| Compound | Symmetry | Case | Functional | Remark | Result |
|---|---|---|---|---|---|
| NiBN2 | P-6m2 | in the unit cell of FeBN2 | rev-vdW-DF2 | doubtful | mean Fermi velocity 3.530 10⁵ m/s |
| K4SnS4 | P-43m | biaxial ε∥ = -1.5%, (001) plane | PBEsol+D3(BJ) | doubtful | hole mass (harmonic mean over directions) 3.191 m_e |
| RuSi2 | I4/mmm | - | PBEsol | - | density 6.693 g/cm³; mean distance to the nearest neighbour 2.500 Å; lattice constant a 3.215 Å; lattice constant c 7.548 Å; mean distance from the Si site to its 14 nearest neighbours 2.764 Å |
| NbMo | Cmmm | - | PBE | - | volume 16.8 Å³ per atom |
| TiCrCSi | R3m | -4.5% axial strain in the [0001] direction | r2SCAN | - | lattice constant a 3.013 Å; lattice constant c 17.89 Å; density 4.958 g/cm³; mean distance to the nearest neighbour 2.138 Å; shortest distance from Si to its first shell of neighbours 2.493 Å; longest distance from Si to its first shell of neighbours 3.013 Å |
| Ga2NP | P3m1 | - | PET-OMat-S (machine-learned potential) | - | volume 16.1 Å³ per atom |
| Zn3SeTe2 | I-4m2 | -1.2% uniaxial strain along [001] | mBJ | - | electron effective mass 0.18 electron masses |
| Pt3GeSi | Cmcm | biaxial ε∥ = -2%, (001) plane | r2SCAN | doubtful | density of states within about 0.2 eV of the Fermi level 0.304 states/eV per atom; energy relative to the unstrained cell 7.693 meV/atom |
| Ca2Hf2SiCl5 | Immm | - | PET-OMAD-S (machine-learned potential) | - | formation energy -1.59 eV per atom |
| Li2TaNbO6 | R3 | - | MACE-MPA-0+D3(BJ) (machine-learned potential) | - | volume 10.7 Å³ per atom |
| In2GaAlO6 | P-6m2 | biaxial ε∥ = -0.5%, (0001) plane | MACE-MPA-0 (machine-learned potential) | - | energy relative to the unstrained cell 0.539 meV/atom; mean in-plane stress, positive in tension -1.500 GPa |
| Ca2BiNbO6 | Pmm2 | - | PBE | doubtful | electron effective mass 2.31 electron masses |